Relaxed structures from a DFT study of interstitial Ge at the 90° Shockley partial in Ge (Fd-3m)

They can include metastable forms and reference structures, such as a clean host or a free molecule. Learned potentials proposed many of the starting structures, and made any amorphous part.

The defect in the dipole's cell (Ge577), relaxed in r2SCAN:
577
Lattice="19.6666 -19.7399 -0.006 21.9507 19.7399 -0.0039 0 0 16.0607" pbc="T T T"
Ge 17.189 -13.558 0.037
Ge 24.107 -13.56 0.038
Ge 19.5 -12.739 0.031
Ge 26.373 -12.692 0.032
Ge 12.453 -10.284 0.024
Ge 7.8 -6.945 0.047
Ge 10.131 -6.039 0.044
Ge 32.073 6.036 0.025
Ge 34.41 6.949 0.031
Ge 29.755 10.291 0.022
Ge 15.835 12.708 0.025
Ge 22.715 12.745 0.03
Ge 18.107 13.564 0.033
Ge 25.026 13.567 0.04
Ge 21.944 -16.856 0.089
Ge 17.299 -16.02 0.078
Ge 10.119 -3.517 0.067
Ge 33.15 -2.994 0.079
Ge 5.279 -2.868 0.105
Ge 36.944 2.88 0.08
Ge 9.042 3.032 0.114
Ge 32.067 3.504 0.056
Ge 4.545 3.728 0.095
Ge 18.013 16.015 0.085
Ge 24.924 16.028 0.081
Ge 20.281 16.864 0.085
Ge 39.64 -0.414 0.163
Ge 2.595 0.423 0.186
Ge 37.282 0.417 0.208
Ge 4.948 -0.407 0.258
Ge 32.666 -0.612 0.455
Ge 9.492 0.655 0.541
Ge 30.283 -0.644 1.521
Ge 11.861 0.672 1.495
Ge 16.433 -0.413 1.775
Ge 18.789 0.415 1.847
Ge 29.776 -10.227 1.946
Ge 32.088 -7.1 1.948
Ge 27.52 -6.192 1.935
Ge 27.569 -3.755 1.907
Ge 20.749 -3.707 1.92
Ge 13.723 -3.628 1.9
Ge 29.879 -3.032 1.893
Ge 16.123 -2.862 1.9
Ge 23.074 -2.867 1.921
Ge 23.294 -0.409 1.894
Ge 25.612 0.436 1.89
Ge 19.092 2.867 1.9
Ge 26.043 2.874 1.922
Ge 12.307 3.053 1.867
Ge 28.455 3.641 1.915
Ge 21.425 3.709 1.915
Ge 14.619 3.76 1.883
Ge 14.679 6.199 1.924
Ge 21.544 6.171 1.948
Ge 16.979 7.003 1.945
Ge 10.123 7.101 1.943
Ge 13.671 -13.59 2.048
Ge 20.667 -13.562 2.045
Ge 15.996 -12.747 2.037
Ge 22.959 -12.732 2.039
Ge 15.968 -10.274 2.004
Ge 22.916 -10.278 1.998
Ge 18.296 -9.457 1.995
Ge 11.287 -9.424 2.033
Ge 25.206 -9.437 1.989
Ge 18.323 -6.992 1.958
Ge 25.219 -6.993 1.954
Ge 11.301 -6.913 2.039
Ge 20.649 -6.168 1.954
Ge 34.352 -6.232 2.028
Ge 13.659 -6.114 1.957
Ge 28.538 6.124 1.962
Ge 30.903 6.914 2.024
Ge 23.875 6.996 1.958
Ge 17 9.448 1.982
Ge 30.919 9.427 2.03
Ge 23.91 9.462 1.994
Ge 12.435 10.229 1.952
Ge 19.293 10.284 1.994
Ge 26.24 10.278 2.004
Ge 19.256 12.739 2.035
Ge 26.216 12.752 2.04
Ge 21.549 13.57 2.043
Ge 18.491 -16.848 2.091
Ge 20.781 -16.018 2.088
Ge 6.59 -6.145 2.059
Ge 34.285 -3.797 2.079
Ge 6.511 -3.67 2.098
Ge 36.516 -2.885 2.086
Ge 8.828 -2.767 2.112
Ge 33.378 2.773 2.092
Ge 5.695 2.896 2.112
Ge 35.702 3.674 2.074
Ge 7.914 3.827 2.11
Ge 7.854 6.257 2.05
Ge 21.444 16.027 2.085
Ge 23.735 16.857 2.096
Ge 1.481 -0.419 2.184
Ge 36.144 -0.434 2.23
Ge 40.75 0.428 2.165
Ge 6.064 0.446 2.285
Ge 33.747 0.322 2.412
Ge 8.439 -0.323 2.476
Ge 12.921 -0.309 3.58
Ge 29.257 0.322 3.622
Ge 26.85 -0.414 3.795
Ge 15.315 0.429 3.756
Ge 28.629 -7.026 3.944
Ge 30.943 -6.321 3.939
Ge 30.944 -3.92 3.912
Ge 17.267 -3.7 3.917
Ge 24.205 -3.691 3.924
Ge 19.622 -2.875 3.923
Ge 26.522 -2.861 3.905
Ge 12.554 -2.759 3.898
Ge 19.882 -0.419 3.876
Ge 22.217 0.433 3.901
Ge 29.639 2.773 3.907
Ge 15.665 2.875 3.884
Ge 22.548 2.884 3.925
Ge 17.983 3.699 3.91
Ge 24.91 3.714 3.934
Ge 11.26 3.935 3.901
Ge 18.092 6.158 3.948
Ge 11.264 6.336 3.939
Ge 13.58 7.036 3.939
Ge 19.501 -12.736 4.045
Ge 26.377 -12.687 4.046
Ge 12.454 -10.283 4.039
Ge 19.463 -10.275 4.007
Ge 26.341 -10.254 4
Ge 14.792 -9.449 4.007
Ge 21.773 -9.447 4
Ge 28.63 -9.444 3.956
Ge 14.818 -6.965 3.97
Ge 21.799 -6.987 3.964
Ge 17.17 -6.166 3.96
Ge 24.109 -6.149 3.957
Ge 32.077 6.048 4.045
Ge 25.025 6.178 3.967
Ge 20.403 6.994 3.959
Ge 27.381 6.975 3.974
Ge 34.41 6.952 4.048
Ge 13.582 9.454 3.961
Ge 20.437 9.454 3.995
Ge 27.414 9.459 4.01
Ge 15.869 10.273 3.993
Ge 22.748 10.282 4.006
Ge 29.754 10.29 4.037
Ge 15.834 12.709 4.036
Ge 22.717 12.743 4.042
Ge 18.105 13.57 4.044
Ge 21.95 -16.853 4.101
Ge 17.296 -16.019 4.087
Ge 17.189 -13.558 4.05
Ge 24.112 -13.556 4.052
Ge 7.8 -6.946 4.061
Ge 10.13 -6.04 4.058
Ge 10.118 -3.517 4.082
Ge 33.165 -3.012 4.11
Ge 5.282 -2.867 4.117
Ge 36.939 2.878 4.093
Ge 9.042 3.031 4.129
Ge 32.087 3.525 4.064
Ge 4.55 3.731 4.108
Ge 25.028 13.566 4.052
Ge 18.004 16.024 4.09
Ge 24.928 16.026 4.093
Ge 20.276 16.866 4.097
Ge 39.63 -0.412 4.173
Ge 2.612 0.427 4.187
Ge 37.267 0.415 4.214
Ge 4.958 -0.407 4.265
Ge 32.713 -0.632 4.522
Ge 9.488 0.654 4.558
Ge 30.351 -0.649 5.546
Ge 11.858 0.671 5.513
Ge 16.422 -0.412 5.795
Ge 25.757 0.422 5.836
Ge 27.529 -6.179 5.947
Ge 20.766 -3.699 5.93
Ge 27.587 -3.739 5.915
Ge 13.72 -3.628 5.916
Ge 29.903 -3.032 5.898
Ge 16.119 -2.862 5.916
Ge 23.098 -2.856 5.927
Ge 23.389 -0.404 5.874
Ge 18.773 0.419 5.87
Ge 19.088 2.87 5.917
Ge 26.072 2.873 5.928
Ge 12.306 3.051 5.884
Ge 28.479 3.638 5.927
Ge 21.421 3.713 5.934
Ge 14.618 3.759 5.901
Ge 14.679 6.198 5.943
Ge 15.973 -10.268 6.019
Ge 22.921 -10.272 6.011
Ge 29.778 -10.221 5.96
Ge 18.302 -9.452 6.009
Ge 11.289 -9.42 6.048
Ge 25.211 -9.43 6.003
Ge 32.088 -7.084 5.957
Ge 18.331 -6.987 5.971
Ge 25.229 -6.985 5.968
Ge 20.66 -6.161 5.966
Ge 34.361 -6.24 6.047
Ge 13.658 -6.113 5.972
Ge 28.548 6.124 5.975
Ge 21.541 6.173 5.966
Ge 30.908 6.922 6.042
Ge 16.98 7.001 5.959
Ge 23.872 7 5.978
Ge 10.124 7.105 5.958
Ge 17.002 9.446 5.994
Ge 30.92 9.433 6.046
Ge 23.908 9.465 6.012
Ge 12.434 10.242 5.964
Ge 19.294 10.284 6.006
Ge 26.238 10.283 6.021
Ge 19.259 12.738 6.042
Ge 18.499 -16.843 6.098
Ge 20.786 -16.012 6.098
Ge 13.677 -13.581 6.064
Ge 20.674 -13.556 6.057
Ge 16.003 -12.741 6.052
Ge 22.965 -12.727 6.052
Ge 11.3 -6.911 6.054
Ge 6.588 -6.141 6.072
Ge 34.303 -3.808 6.102
Ge 6.51 -3.667 6.112
Ge 36.53 -2.884 6.104
Ge 8.827 -2.766 6.128
Ge 40.792 0.436 6.147
Ge 33.391 2.783 6.104
Ge 5.695 2.898 6.127
Ge 35.713 3.684 6.089
Ge 7.914 3.829 6.125
Ge 7.854 6.26 6.065
Ge 26.215 12.756 6.056
Ge 21.553 13.568 6.054
Ge 21.449 16.024 6.092
Ge 23.739 16.856 6.105
Ge 1.507 -0.417 6.18
Ge 36.181 -0.429 6.257
Ge 6.057 0.446 6.302
Ge 33.792 0.338 6.45
Ge 8.434 -0.323 6.494
Ge 12.916 -0.309 7.597
Ge 29.311 0.317 7.664
Ge 26.897 -0.415 7.815
Ge 15.309 0.429 7.774
Ge 30.958 -3.908 7.929
Ge 17.274 -3.696 7.928
Ge 24.216 -3.684 7.935
Ge 19.632 -2.871 7.932
Ge 26.536 -2.858 7.916
Ge 12.552 -2.759 7.915
Ge 19.912 -0.417 7.871
Ge 22.265 0.428 7.882
Ge 29.659 2.775 7.924
Ge 15.664 2.874 7.9
Ge 22.561 2.882 7.933
Ge 17.98 3.703 7.926
Ge 24.924 3.705 7.942
Ge 11.259 3.936 7.916
Ge 19.47 -10.267 8.021
Ge 26.343 -10.25 8.015
Ge 14.797 -9.443 8.022
Ge 21.78 -9.441 8.014
Ge 28.632 -9.436 7.97
Ge 14.822 -6.96 7.983
Ge 21.806 -6.981 7.978
Ge 28.633 -7.017 7.958
Ge 30.949 -6.311 7.954
Ge 17.175 -6.161 7.972
Ge 24.116 -6.143 7.97
Ge 18.089 6.162 7.965
Ge 25.032 6.172 7.979
Ge 11.264 6.338 7.953
Ge 13.577 7.043 7.954
Ge 20.401 6.997 7.976
Ge 27.387 6.976 7.986
Ge 13.579 9.464 7.975
Ge 20.436 9.456 8.01
Ge 27.415 9.461 8.023
Ge 15.873 10.264 8.008
Ge 22.747 10.285 8.023
Ge 29.752 10.302 8.048
Ge 15.845 12.696 8.048
Ge 21.947 -16.853 8.116
Ge 17.316 -16.005 8.098
Ge 24.112 -13.555 8.067
Ge 17.203 -13.546 8.062
Ge 19.512 -12.727 8.058
Ge 26.377 -12.684 8.061
Ge 12.459 -10.275 8.054
Ge 7.797 -6.937 8.075
Ge 10.129 -6.037 8.073
Ge 10.117 -3.516 8.098
Ge 33.185 -3.006 8.126
Ge 5.28 -2.867 8.133
Ge 36.966 2.894 8.101
Ge 9.041 3.033 8.145
Ge 32.105 3.538 8.076
Ge 4.548 3.732 8.123
Ge 32.086 6.061 8.062
Ge 34.419 6.963 8.063
Ge 22.715 12.746 8.059
Ge 18.115 13.561 8.055
Ge 25.027 13.569 8.069
Ge 18.023 16.011 8.097
Ge 24.925 16.03 8.109
Ge 20.291 16.862 8.105
Ge 39.711 -0.409 8.153
Ge 2.598 0.426 8.208
Ge 37.396 0.444 8.168
Ge 4.949 -0.407 8.285
Ge 32.774 -0.621 8.552
Ge 9.485 0.655 8.575
Ge 11.854 0.672 9.529
Ge 30.397 -0.634 9.619
Ge 16.434 -0.411 9.802
Ge 25.75 0.416 9.839
Ge 20.767 -3.698 9.942
Ge 27.587 -3.735 9.933
Ge 13.724 -3.625 9.93
Ge 29.901 -3.013 9.907
Ge 16.125 -2.86 9.928
Ge 23.099 -2.858 9.938
Ge 23.385 -0.407 9.882
Ge 18.792 0.418 9.869
Ge 19.093 2.869 9.928
Ge 26.08 2.866 9.941
Ge 12.306 3.052 9.899
Ge 28.486 3.64 9.939
Ge 21.427 3.711 9.942
Ge 14.617 3.76 9.915
Ge 15.981 -10.257 10.033
Ge 22.922 -10.271 10.027
Ge 29.778 -10.219 9.975
Ge 18.308 -9.445 10.023
Ge 25.212 -9.428 10.018
Ge 32.086 -7.072 9.977
Ge 18.334 -6.982 9.984
Ge 25.229 -6.983 9.983
Ge 20.661 -6.159 9.979
Ge 27.531 -6.176 9.963
Ge 13.661 -6.109 9.986
Ge 28.556 6.131 9.986
Ge 14.678 6.199 9.956
Ge 21.543 6.172 9.978
Ge 16.978 7.003 9.978
Ge 23.875 6.996 9.989
Ge 30.91 6.951 10.047
Ge 10.123 7.106 9.972
Ge 17.001 9.448 10.015
Ge 23.909 9.462 10.025
Ge 12.432 10.25 9.982
Ge 19.295 10.283 10.023
Ge 26.239 10.281 10.036
Ge 18.498 -16.843 10.117
Ge 20.786 -16.014 10.116
Ge 13.699 -13.557 10.076
Ge 20.673 -13.557 10.073
Ge 16.019 -12.727 10.064
Ge 22.964 -12.727 10.068
Ge 11.292 -9.413 10.063
Ge 11.303 -6.906 10.068
Ge 34.372 -6.254 10.056
Ge 6.588 -6.143 10.091
Ge 34.32 -3.828 10.107
Ge 6.508 -3.669 10.13
Ge 36.549 -2.898 10.103
Ge 8.825 -2.766 10.144
Ge 33.437 2.813 10.103
Ge 5.692 2.898 10.143
Ge 35.744 3.713 10.1
Ge 7.913 3.829 10.141
Ge 7.854 6.26 10.08
Ge 30.918 9.452 10.055
Ge 19.26 12.736 10.06
Ge 26.214 12.754 10.072
Ge 21.552 13.571 10.072
Ge 21.449 16.028 10.111
Ge 23.739 16.859 10.125
Ge 1.493 -0.415 10.212
Ge 36.356 -0.428 10.174
Ge 40.77 0.433 10.186
Ge 6.053 0.446 10.319
Ge 34.074 0.408 10.299
Ge 8.431 -0.323 10.51
Ge 12.922 -0.308 11.61
Ge 29.201 0.296 11.672
Ge 15.318 0.428 11.784
Ge 30.945 -3.866 11.943
Ge 17.276 -3.693 11.942
Ge 19.633 -2.87 11.945
Ge 26.519 -2.888 11.943
Ge 12.555 -2.759 11.929
Ge 19.907 -0.416 11.882
Ge 26.81 -0.439 11.857
Ge 22.254 0.429 11.887
Ge 15.666 2.874 11.913
Ge 22.559 2.882 11.945
Ge 17.984 3.7 11.939
Ge 24.922 3.703 11.948
Ge 11.258 3.937 11.931
Ge 19.465 -10.272 12.036
Ge 26.343 -10.249 12.03
Ge 14.807 -9.43 12.036
Ge 21.774 -9.448 12.029
Ge 28.634 -9.433 11.984
Ge 14.828 -6.951 11.999
Ge 21.796 -6.988 11.992
Ge 28.632 -7.012 11.976
Ge 30.947 -6.281 11.974
Ge 17.179 -6.157 11.987
Ge 24.104 -6.155 11.986
Ge 24.199 -3.698 11.953
Ge 29.673 2.778 11.951
Ge 32.112 6.106 12.047
Ge 18.092 6.159 11.979
Ge 25.032 6.171 11.991
Ge 11.263 6.338 11.968
Ge 13.578 7.041 11.967
Ge 20.403 6.995 11.99
Ge 27.387 6.972 11.998
Ge 13.58 9.46 11.987
Ge 20.436 9.455 12.027
Ge 27.416 9.457 12.039
Ge 15.871 10.269 12.028
Ge 22.748 10.283 12.037
Ge 21.945 -16.853 12.134
Ge 17.31 -16.013 12.118
Ge 17.197 -13.551 12.08
Ge 24.111 -13.555 12.083
Ge 19.507 -12.733 12.075
Ge 26.377 -12.684 12.076
Ge 12.47 -10.255 12.07
Ge 7.799 -6.943 12.094
Ge 10.13 -6.038 12.089
Ge 10.118 -3.516 12.113
Ge 33.196 -3.022 12.117
Ge 36.956 2.893 12.125
Ge 32.127 3.587 12.076
Ge 4.547 3.732 12.14
Ge 34.439 6.992 12.074
Ge 29.754 10.294 12.07
Ge 15.84 12.703 12.073
Ge 22.715 12.745 12.075
Ge 18.112 13.56 12.072
Ge 25.026 13.568 12.085
Ge 18.022 16.01 12.111
Ge 24.925 16.029 12.127
Ge 20.288 16.865 12.128
Ge 5.279 -2.867 12.151
Ge 39.669 -0.41 12.205
Ge 2.597 0.426 12.23
Ge 37.328 0.432 12.226
Ge 9.041 3.032 12.16
Ge 33.111 -0.599 12.266
Ge 4.948 -0.407 12.303
Ge 9.487 0.654 12.589
Ge 31.484 0.787 13.309
Ge 11.859 0.671 13.543
Ge 16.435 -0.412 13.817
Ge 13.724 -3.626 13.945
Ge 16.125 -2.861 13.944
Ge 29.825 -0.779 13.884
Ge 23.347 -0.407 13.898
Ge 18.792 0.416 13.885
Ge 25.693 0.424 13.879
Ge 19.093 2.868 13.943
Ge 12.307 3.052 13.913
Ge 14.619 3.758 13.929
Ge 15.98 -10.258 14.049
Ge 22.906 -10.289 14.043
Ge 29.777 -10.22 13.989
Ge 25.193 -9.456 14.035
Ge 18.307 -9.447 14.04
Ge 32.085 -7.079 13.984
Ge 18.331 -6.983 14.001
Ge 25.192 -7.02 14.001
Ge 20.658 -6.162 13.996
Ge 27.485 -6.233 13.984
Ge 13.66 -6.111 14.002
Ge 27.521 -3.811 13.965
Ge 20.76 -3.7 13.959
Ge 29.835 -3.168 13.974
Ge 23.089 -2.862 13.957
Ge 26.06 2.869 13.956
Ge 28.468 3.634 13.955
Ge 21.427 3.709 13.956
Ge 28.554 6.121 13.997
Ge 14.679 6.198 13.97
Ge 21.543 6.171 13.993
Ge 16.98 7.001 13.992
Ge 23.875 6.996 14.002
Ge 10.123 7.106 13.987
Ge 17.001 9.446 14.03
Ge 23.909 9.462 14.04
Ge 12.433 10.245 13.99
Ge 19.294 10.285 14.039
Ge 18.49 -16.848 14.138
Ge 20.778 -16.02 14.134
Ge 13.692 -13.556 14.091
Ge 20.664 -13.566 14.09
Ge 16.014 -12.727 14.083
Ge 22.955 -12.74 14.085
Ge 11.289 -9.418 14.08
Ge 11.302 -6.909 14.085
Ge 34.357 -6.234 14.078
Ge 6.588 -6.144 14.107
Ge 34.302 -3.798 14.133
Ge 6.509 -3.669 14.145
Ge 36.545 -2.916 14.127
Ge 33.408 2.817 14.141
Ge 35.738 3.714 14.123
Ge 7.853 6.26 14.095
Ge 30.918 6.921 14.06
Ge 30.921 9.43 14.077
Ge 26.239 10.28 14.051
Ge 19.257 12.74 14.079
Ge 26.215 12.754 14.087
Ge 21.55 13.57 14.089
Ge 21.445 16.027 14.131
Ge 23.736 16.858 14.142
Ge 8.827 -2.766 14.16
Ge 1.487 -0.417 14.231
Ge 40.761 0.43 14.216
Ge 5.693 2.898 14.159
Ge 7.913 3.828 14.156
Ge 36.249 -0.466 14.251
Ge 6.055 0.446 14.335
Ge 8.433 -0.323 14.525
Ge 33.904 0.361 14.509
Ge 12.925 -0.309 15.625
Ge 28.933 0.328 15.837
Ge 15.32 0.428 15.8
Ge 12.556 -2.759 15.944
Ge 19.898 -0.419 15.904
Ge 26.635 -0.437 15.942
Ge 22.243 0.428 15.918
Ge 15.667 2.874 15.928
Ge 11.26 3.937 15.945
Ge 26.336 -10.261 16.047
Ge 21.767 -9.454 16.046
Ge 28.626 -9.452 16.003
Ge 14.819 -6.964 16.015
Ge 21.786 -6.996 16.012
Ge 28.619 -7.036 15.992
Ge 30.941 -6.347 15.994
Ge 17.172 -6.165 16.004
Ge 24.091 -6.165 16.006
Ge 30.945 -3.952 15.996
Ge 17.27 -3.699 15.959
Ge 24.175 -3.71 15.976
Ge 19.628 -2.875 15.963
Ge 26.481 -2.895 15.966
Ge 29.595 2.747 15.96
Ge 22.553 2.881 15.964
Ge 17.985 3.699 15.955
Ge 24.913 3.707 15.97
Ge 18.092 6.158 15.995
Ge 25.031 6.173 16.005
Ge 11.264 6.339 15.982
Ge 13.579 7.041 15.981
Ge 20.403 6.995 16.005
Ge 27.388 6.97 16.012
Ge 13.579 9.461 16
Ge 20.436 9.455 16.042
Ge 15.869 10.273 16.04
Ge 19.459 -10.278 16.054
Ge 14.793 -9.449 16.052
Ge 27.416 9.455 16.053
Ge 22.748 10.282 16.052
